First-principles data

According to DFT (PBEsol), Ir3Ge7-type Mo$_3$Sb$_7$ (under uniaxial strain of +1.5% in the [111] direction, other dimensions fixed) has an average DOS within approximately ±0.4 eV of the Fermi level of 0.841 states/eV per atom, a strain energy of 3.067 meV/atom and a uniaxial stress σ (positive in tension) of 3.073 GPa.

According to LDA (VWN), orthorhombic ScCoSi [#62] has an average DOS within approximately ±0.4 eV of the Fermi level of 0.601 states/eV per atom.

At the PBE+D3(BJ) level, Re$_2$S$_3$Te [Imm2] shows an average DOS within approximately ±0.4 eV of the Fermi level of 0.499 states/eV per atom.

According to DFT (PBE), tetragonal ScMn$_4$Al$_8$ [#139] (+1% uniaxial deformation along [100]) has an average DOS within approximately ±0.4 eV of the Fermi level of 0.669 states/eV per atom.